First-principles data

formula	symmetry	system	functional	remark	result
monoclinic Mg₂Zr₃N₅ (magnesium zirconium nitride)	C2/m	(103̄) surface	r2SCAN	-	E_surf 1.36 J/m2
trigonal TiRu₃Ge₂ (titanium ruthenium germanide)	P3̄m1	-	r2SCAN	-	E_form -0.56 eV per atom
monoclinic RbCuGaAlS₄	C2/c	P dopant on a S site (P_S)	the study of a defect (r2SCAN, against HSE06's band edges)	-	ΔEf of the defect at midgap under optimal growth conditions for its formation 1.16 eV; acceptor PL peak energy 1.52 eV
cubic intermetallic Fe₂OsIr	Fm3̄m	-	r2SCAN	-	D_calc 15.53 g/cc; signed distance to the hull of all other phases (positive above) 108 meV/atom; cohesive energy of the solid 6.14 eV per atom; DOS at EF 0.46 per eV per atom
trigonal CsTh₂As₂P(0001) surface	P3̄m1	-	r2SCAN+rVV10	-	E_surf 0.51 J/m2
NbW2B	P42/n	-	r2SCAN	-	average volume per atom 13.8 Å³ per atom
orthorhombic Pt₄Si₇ (platinum silicide)	Pnma	-	r2SCAN	-	calculated VBM–CBM gap 0.00 eV
Ti4N5	I4/m	-	PBEsol	-	D_calc 4.84 g/cc; signed distance to the hull of all other phases (positive above) 70 meV/atom; DOS at EF 0.21 per eV per atom
orthorhombic Zr₅Ge₄ (zirconium germanide)	Cmce	-	r2SCAN	-	highest magnetic moment on any atom 0.12 μB; saturation magnetization 0.07 T; spin polarization ratio at the Fermi energy (absolute value) 14 %; energy advantage of parallel spin alignment over the best alternative arrangement 5 meV per magnetic atom
monoclinic Sc₃CO₂	C2/c	-	PBEsol	-	E_form -2.44 eV per atom
trirutile NiTa₂O₆	-	ion: O, by: vacancy, directions: 3	HSE06 (on a learned potential's structures, which DFT didn't relax again where its forces were small, with any size correction from that potential's own relaxations, and in HSE06's lattice)	here with no correction for the supercell's size	activation energy for oxygen migration in all three dimensions by the vacancy mechanism, calculated with HSE06 1.56 eV
monoclinic Ca₄SnAs₄ (calcium tin arsenide)	Cc	-	r2SCAN	-	average volume per atom 27.0 Å³ per atom
monoclinic intermetallic CsTi₆SnBi₃	C2/m	-	r2SCAN+rVV10	-	D_calc 7.29 g/cc; signed distance to the hull of all other phases (positive above) -11 meV/atom; cohesive energy of the solid 4.14 eV per atom; DOS at EF 0.58 per eV per atom
tetragonal intermetallic Sc₇Pd₄₀BeSn₈(001) surface	I4/mmm	-	r2SCAN	-	E_surf 1.45 J/m2
ZnBeAlPN4	I-4	(101) surface	r2SCAN	may be polar	E_surf 2.72 J/m2
monoclinic LiAgScInO₄	P2₁/m	-	r2SCAN	-	bulk elastic modulus 115 GPa
orthorhombic Cs₂NdCl₅ (cesium neodymium chloride)	Pnma	(001) surface	r2SCAN+rVV10	-	E_surf 0.17 J/m2
cubic Sc₂Ti₆N₇ (scandium titanium nitride)	Fm3̄m	-	r2SCAN	-	G 169 GPa; Young's modulus 409 GPa
trigonal Ti₉C₄O₂(101̄2) surface	P3̄c1	-	r2SCAN	-	E_surf 2.16 J/m2
Sc5Hf4N6	R-3m	-	r2SCAN	-	bulk elastic modulus 178 GPa
tetragonal LuNi₄As₂ (lutetium nickel arsenide)	P4₂/mnm	C interstitial (Cᵢ)	r2SCAN	-	interstitial carbon binding energy -2.19 eV; lattice volume expansion due to a single carbon interstitial 12.7 Å³; change in total magnetic moment of the cell on adding one C atom 0.00 μB
rhombohedral ScTi₂TaC₄ (scandium titanium tantalum carbide)	R3̄m	-	r2SCAN	-	D_calc 6.99 g/cc; signed distance to the hull of all other phases (positive above) 75 meV/atom; cohesive energy of the solid 7.31 eV per atom; DOS at EF 0.15 per eV per atom
Rb2SiO3	Cmcm	-	r2SCAN	-	hydrogenic donor ionization energy ED 239.26 meV; donor Bohr radius 5.4 Å; effective static dielectric constant seen by a point charge 6.2
LiGaNb2Se4Cl3	R3	-	optB86b-vdW	-	average volume per atom 23.9 Å³ per atom